DFT results

Compound; Symmetry; System; Theory; Remark; Surface energy per unit area [J/m^2]
CaLaGe3; Fmmm; (021) surface; r2SCAN meta-GGA; -; 0.8
Nb4WCN4(011); Amm2; -; r2SCAN meta-GGA; -; 3.3
orthorhombic perovskite YInO3(100); -; -; r2SCAN meta-GGA; -; 1.4
In3GaP4; P-4m2; (100) surface; r2SCAN+rVV10; -; 0.9
Cr2Te4O11(101); P2_1; -; r2SCAN meta-GGA; -; 0.7
Mn11Pd21(111); P4/mmm; -; r2SCAN meta-GGA; -; 1.5
Bi3B4Br5(12-32); R3; -; r2SCAN+rVV10; perhaps lowered by a distortion; 0.2
Ta2WB2(301); P4/mbm; -; r2SCAN meta-GGA; -; 3.8
cubic PbF2(331); -; -; r2SCAN+rVV10; -; 0.4
Ni3P(001); Pnma; spin polarization neglected; r2SCAN+rVV10; -; 2.1
BaO(110); F-43m; -; r2SCAN meta-GGA; -; 0.5
Ti2TaO2N(10-11); P3_121; -; r2SCAN meta-GGA; -; 2.1